Calculated properties

Q: What does hybrid DFT (HSE06) give for TiAg (Pmma, orthorhombic) (remark: without LO-TO splitting)?
A: The highest optical phonon frequency at Γ is 217 cm-1.

Task: estimate the PET-MAD-S 1.6 (machine-learned potential) result for TaNb3Ni2 (Amm2) (-2.4% biaxial strain in the (100) plane, other dimensions held).
Answer: minimum optical phonon frequency ω_min at the Γ point (imaginary modes negative) 111.5 cm-1

Task: estimate the hybrid DFT (HSE06) result for Mg₂SnSiN₄ (I4̄2m, tetragonal) (-4.5% uniaxial strain parallel to [100]).
Answer: calculated E_gap 2.75 eV

Task: estimate the DFT-PBEsol result for MgCdZn₂S₄ (R3m, rhombohedral).
Answer: average volume per atom 21.4 A^3/atom

Q: What does DFT-PBEsol give for NbVB8 (C2/m)?
A: The density of states within about 0.2 eV of the Fermi energy is 0.308 states/eV per atom.

Q: What does PET-OMat-S (machine-learned potential) give for RbAuS2 (Pmmm)?
A: The minimum optical phonon frequency ω_min at the Γ point (imaginary modes negative) is 52.51 cm-1, the lattice thermal conductivity at 300 K, averaged over x, y and z is 1.968 W/m·K and the direction-averaged lattice contribution to the thermal conductivity at 300 K with every element isotopically pure is 1.995 W/m·K.

Q: What does DFT-PBEsol give for HfSnO₄ (Cmmm, orthorhombic)?
A: The Debye temperature from elastic wave velocities is 497.8 K.

Q: What does PET-OMAD-S+D3(BJ) (machine-learned potential) give for Y₂ScGaN₄ (R3m, rhombohedral)?
A: The formation energy is -1.56 eV atom⁻¹.